First-principles data

Al8Cu2PtRu (C222) by DFT (LDA) -> average volume per atom 14.8 Å^3/atom